Q: What does transition-state theory on rev-vdW-DF2//r2SCAN+rVV10 give for the reaction O-H* + Ru(PhEt)(Et-chd) → O-Ru(PhEt)(Et-chd·H)* (Ru(PhEt)(Et-chd) = (1-ethyl-1,4-cyclohexadiene)(ethylbenzene)ruthenium) on amorphous InGaZnO₄ with 6.9×10¹⁴ OH/cm² (1.16 nm² cell, gas at 10 Pa) (remark: this method missed its lab check on sticking probabilities; a lower path may exist; crowded by its periodic images; one patch of a glass that a learned potential made; the product can fall back, so it assumes a further step that takes 1 s; the slab has a lower form)?
A: The log10 of net reaction events per site per second at 150 °C, disregarding competing reactions is -9.4, the log10 of net reaction events per site per second at 250 °C, disregarding competing reactions is -10.7, the log10 of net reaction events per site per second at 350 °C, disregarding competing reactions is -11.6 and the log10 of net reaction events per site per second at 450 °C, disregarding competing reactions is -12.3.

Task: estimate the transition-state theory on HSE06-D3(BJ)//r2SCAN+rVV10 result for the reaction O-H* + HfCp(OMe)3 → O-Hf(OMe)3* + CpH (HfCp(OMe)3 = (cyclopentadienyl)trimethoxohafnium) at a full inhibitor layer of (dimethylamino)trimethylsilane (bound by SiMe3(NMe2) + H* → SiC3H9* + C2H7N; 2.5 per nm²), less one molecule per cell, on amorphous HfO₂ with 6.7×10¹⁴ OH/cm² (1.19 nm² cell, gas at 10 Pa) (remark: not checked against measurements; one patch of a glass that a learned potential made; with estimated vibrations).
Answer: log10 of net reaction events per site per second at 150 °C, disregarding competing reactions 0.3, log10 of net reaction events per site per second at 250 °C, disregarding competing reactions -0.7 and log10 of net reaction events per site per second at 350 °C, disregarding competing reactions -1.7

Task: estimate the transition-state theory on optB88-vdW//r2SCAN+rVV10 result for the reaction RuCp2 → C10H9Ru* + H* (by C-H scission, with the H going to the surface's O; RuCp2 = bis(cyclopentadienyl)ruthenium) on Mo(110), with half a layer of O in threefold hollows (2×1) (1.12 nm² cell, gas at 10 Pa) (remark: r2SCAN+rVV10 missed its lab check on sticking probabilities; the product can fall back, so it assumes a further step that takes 1 s; with estimated vibrations).
Answer: log10 of net reaction events per site per second at 150 °C, disregarding competing reactions -7.5, log10 of net reaction events per site per second at 250 °C, disregarding competing reactions -8.6, log10 of net reaction events per site per second at 350 °C, disregarding competing reactions -9.3 and log10 of net reaction events per site per second at 450 °C, disregarding competing reactions -9.8

Task: estimate the transition-state theory on r2SCAN+rVV10 result for the reaction HfCp(NMe2)3 → Hf(C5H5)(NMe2)2* + NMe2* (HfCp(NMe2)3 = (cyclopentadienyl)tris(dimethylamido)hafnium) at a full inhibitor layer of butyltrihydroxysilane (bound by Si(nBu)(OH)3 → SiC4H11O3* + ½ H2; 5.1 per nm²), less one molecule per cell, on bare Ru(0001) surface (1.57 nm² cell, gas at 10 Pa) (remark: not checked against measurements; from a constrained structure, not a true saddle; the final products' energy is unknown; the reference layer relaxed to a lower form; with estimated vibrations).
Answer: log10 of net reaction events per site per second at 150 °C, disregarding competing reactions -54.5, log10 of net reaction events per site per second at 250 °C, disregarding competing reactions -45.4 and log10 of net reaction events per site per second at 350 °C, disregarding competing reactions -39.2

Q: What does transition-state theory on HSE06-D3(BJ)//r2SCAN+rVV10 give for the reaction O-H* + ZnEt2 → O-ZnEt* + C2H6 (ZnEt2 = diethylzinc) at a full inhibitor layer of aniline (bound by aniline + OH* → C6H6N* + H2O; 4.5 per nm²), less one molecule per cell, on amorphous Al₂O₃ with 7.2×10¹⁴ OH/cm² (1.11 nm² cell, gas at 10 Pa) (remark: not checked against measurements; crowded by its periodic images; one patch of a glass that a learned potential made; the slab has a lower form; with estimated vibrations)?
A: The log10 of net reaction events per site per second at 150 °C, disregarding competing reactions is -5.2, the log10 of net reaction events per site per second at 250 °C, disregarding competing reactions is -4.6 and the log10 of net reaction events per site per second at 350 °C, disregarding competing reactions is -4.2.

Task: estimate the transition-state theory on optB88-vdW//r2SCAN+rVV10 result for the reaction Ru(tmm)(CO)3 → Ru(tmm)(CO)2* + CO (Ru(tmm)(CO)3 = tricarbonyl(trimethylenemethane)ruthenium) at a full inhibitor layer of acetic acid (bound by AcOH + OH* → C2H3O2* + H2O; 4.1 per nm²) on OH-terminated a-MoO₃ (4.1 OH/nm²) as a model for molybdenum native oxide (1.46 nm² cell, gas at 10 Pa) (remark: not checked against measurements; a structure isn't fully relaxed; from a constrained structure, not a true saddle; one patch of a glass that a learned potential made; the reference layer relaxed to a lower form; with estimated vibrations).
Answer: log10 of net reaction events per site per second at 150 °C, disregarding competing reactions -11.7, log10 of net reaction events per site per second at 250 °C, disregarding competing reactions -9.4 and log10 of net reaction events per site per second at 350 °C, disregarding competing reactions -7.8

Task: estimate the transition-state theory on rev-vdW-DF2//r2SCAN+rVV10 result for the reaction Mo(NtBu)2(NMe2)2 → Mo(NtBu)(NMe2)2* + NtBu* (Mo(NtBu)2(NMe2)2 = bis(tert-butylimido)bis(dimethylamido)molybdenum) at a full inhibitor layer of aniline (bound by aniline → C6H6N* + ½ H2; 2.7 per nm²), less one molecule per cell, on bare W(110) surface (1.48 nm² cell, gas at 10 Pa) (remark: not checked against measurements; from a constrained structure, not a true saddle; with estimated vibrations).
Answer: log10 of net reaction events per site per second at 150 °C, disregarding competing reactions -23.7, log10 of net reaction events per site per second at 250 °C, disregarding competing reactions -20.5 and log10 of net reaction events per site per second at 350 °C, disregarding competing reactions -18.2

Task: estimate the transition-state theory on rev-vdW-DF2//r2SCAN+rVV10 result for the reaction [C5H7O2]* + Ru(chd)(CO)3 → [C5H7O2]Ru(chd)(CO)2* + CO (Ru(chd)(CO)3 = tricarbonyl(1,3-cyclohexadiene)ruthenium) at a full inhibitor layer of acetylacetone (enol) (bound by Hacac → C5H7O2* + ½ H2; 2.7 per nm²) on bare Cu(111) surface (1.48 nm² cell, gas at 10 Pa) (remark: not checked against measurements; a structure isn't fully relaxed; from a constrained structure, not a true saddle; the final products' energy is unknown; with estimated vibrations).
Answer: log10 of net reaction events per site per second at 150 °C, disregarding competing reactions -22.4, log10 of net reaction events per site per second at 250 °C, disregarding competing reactions -18.2 and log10 of net reaction events per site per second at 350 °C, disregarding competing reactions -15.3

Task: estimate the transition-state theory on optB88-vdW//r2SCAN+rVV10 result for the reaction [C5H14NSi]* + HfCl4 → Cl* + [C5H14NSi]HfCl3* at a full inhibitor layer of (dimethylamino)trimethylsilane (bound by SiMe3(NMe2) → SiC5H14N* + ½ H2; 1.9 per nm²) on bare TaN(100) (cubic, distorted) (1.54 nm² cell, gas at 10 Pa) (remark: not checked against measurements; an upper limit; from a constrained structure, not a true saddle; its electronic state is in doubt; other bonds change too; the final products' energy is unknown; the ideal slab's distortion is peculiar to this cell; the true top may be higher; with estimated vibrations).
Answer: log10 of net reaction events per site per second at 150 °C, disregarding competing reactions -34.8, log10 of net reaction events per site per second at 250 °C, disregarding competing reactions -25.7 and log10 of net reaction events per site per second at 350 °C, disregarding competing reactions -19.5

Task: estimate the transition-state theory on HSE06-D3(BJ)//r2SCAN+rVV10 result for the reaction N-H* + HfCp(NMe2)3 → N-Hf(C5H5)(NMe2)2* + HNMe2 (HfCp(NMe2)3 = (cyclopentadienyl)tris(dimethylamido)hafnium) on β-Si₃N₄(0001) slab with coverages of 6.0 nm⁻² for Si-H and 6.0 nm⁻² for NH (1.50 nm² cell, gas at 10 Pa) (remark: r2SCAN+rVV10 missed its lab check on sticking probabilities).
Answer: log10 of net reaction events per site per second at 150 °C, disregarding competing reactions -14.2, log10 of net reaction events per site per second at 250 °C, disregarding competing reactions -12.6, log10 of net reaction events per site per second at 350 °C, disregarding competing reactions -11.4 and log10 of net reaction events per site per second at 450 °C, disregarding competing reactions -10.6

Task: estimate the transition-state theory on optB88-vdW//r2SCAN+rVV10 result for the reaction O-H* + Cu(hfac)2 → O-Cu(hfac)* + Hhfac (Cu(hfac)2 = bis(hexafluoroacetylacetonato)copper) at a full inhibitor layer of (dimethylamino)trimethylsilane (bound by SiMe3(NMe2) + H* → SiC3H9* + C2H7N; 2.8 per nm²) on amorphous SiO₂ with 4.1×10¹⁴ OH/cm² (1.45 nm² cell, gas at 10 Pa) (remark: not checked against measurements; crowded by its periodic images; one patch of a glass that a learned potential made; the slab has a lower form; with estimated vibrations).
Answer: log10 of net reaction events per site per second at 150 °C, disregarding competing reactions -14.6, log10 of net reaction events per site per second at 250 °C, disregarding competing reactions -12.4 and log10 of net reaction events per site per second at 350 °C, disregarding competing reactions -10.9

Q: What does transition-state theory on r2SCAN+rVV10 give for the reaction O-H* + MoO2Cl2 → O-MoO2Cl* + HCl at a full inhibitor layer of aniline (bound by aniline + OH* → C6H6N* + H2O; 3.6 per nm²) on native oxide of Co metal (wurtzite CoO(0001) model, 5.7 bridging OH groups per nm²) (1.40 nm² cell, gas at 10 Pa) (remark: not checked against measurements; with estimated vibrations)?
A: The log10 of net reaction events per site per second at 250 °C, disregarding competing reactions is 4.2, the log10 of net reaction events per site per second at 400 °C, disregarding competing reactions is 4.2 and the log10 of net reaction events per site per second at 550 °C, disregarding competing reactions is 4.1.

Task: estimate the transition-state theory on r2SCAN+rVV10 result for the reaction C2H3O2* → C2H2O + HO* at a full inhibitor layer of acetic acid (bound by AcOH → C2H3O2* + ½ H2; 7.2 per nm²) on bare Pt(111) surface (1.67 nm² cell) (remark: this method missed its lab check on layers' densities and losses; a higher saddle may lie on the way; faster ways of decomposing weren't searched; other bonds change too; the product can fall back, so it assumes a further step that takes 1 s; the products may lie far above their lowest places; the saddle may be that of another motion; with estimated vibrations).
Answer: log10 of net reaction events per site per second at 150 °C, disregarding competing reactions -28.4, log10 of net reaction events per site per second at 250 °C, disregarding competing reactions -20.6, log10 of net reaction events per site per second at 350 °C, disregarding competing reactions -17.0 and log10 of net reaction events per site per second at 450 °C, disregarding competing reactions -14.6

Q: What does transition-state theory on HSE06-D3(BJ)//r2SCAN+rVV10 give for the reaction O-H* + MoO2(acac)2 → O-MoO(OH)(acac)2* (MoO2(acac)2 = bis(acetylacetonato)dioxomolybdenum) on OH-covered Cu₂O(100) (5.6 bridging OH per nm²), a model for native Cu oxide (1.43 nm² cell, gas at 10 Pa) (remark: r2SCAN+rVV10 missed its lab check on sticking probabilities; a higher saddle may lie on the way; an unconfirmed saddle; crowded by its periodic images; from a constrained structure, not a true saddle; its electronic state is in doubt; the product can fall back, so it assumes a further step that takes 1 s; with estimated vibrations)?
A: The log10 of net reaction events per site per second at 150 °C, disregarding competing reactions is -2.6, the log10 of net reaction events per site per second at 250 °C, disregarding competing reactions is -3.9, the log10 of net reaction events per site per second at 350 °C, disregarding competing reactions is -6.0 and the log10 of net reaction events per site per second at 450 °C, disregarding competing reactions is -7.5.

Q: What does transition-state theory on r2SCAN+rVV10 give for the reaction Ru(chd)(CO)2* + H2 → Ru(chd)(CO)(H2)* + CO on Ru(chd)(CO)₃-dosed a-Ta₂O₅, 4.7 OH/nm², i.e. Ru(chd)(CO)₃ → Ru(chd)(CO)₂* + CO (1.27 nm² cell, gas at 10 Pa) (remark: not checked against measurements; one patch of a glass that a learned potential made; the ligand could probably leave far faster unaided; the precursor's own reaction is doubtful; the slab has a lower form; with estimated vibrations)?
A: The log10 of net reaction events per site per second at 150 °C, disregarding competing reactions is -17.0, the log10 of net reaction events per site per second at 250 °C, disregarding competing reactions is -13.0, the log10 of net reaction events per site per second at 350 °C, disregarding competing reactions is -10.3 and the log10 of net reaction events per site per second at 450 °C, disregarding competing reactions is -8.3.

Q: What does transition-state theory on r2SCAN+rVV10 give for the reaction MoCl5 → MoCl4* + Cl* at a full inhibitor layer of 1,2-ethanedithiol (bound by ethanedithiol → C2H5S2* + ½ H2; 3.4 per nm²) on clean (100) surface of TiN (1.78 nm² cell, gas at 10 Pa) (remark: not checked against measurements; from a constrained structure, not a true saddle; its electronic state is in doubt; other bonds change too; the adsorbed precursor is ionized, so this holds only at about one per cell; the inhibitors move aside, over an unknown barrier; the rate leaves out the wait in a deeper state, so may be far too fast; the reference layer relaxed to a lower form; the top may be a constrained point on the way into the layer; with estimated vibrations)?
A: The log10 of net reaction events per site per second at 250 °C, disregarding competing reactions is 4.1, the log10 of net reaction events per site per second at 400 °C, disregarding competing reactions is 4.1 and the log10 of net reaction events per site per second at 550 °C, disregarding competing reactions is 3.7.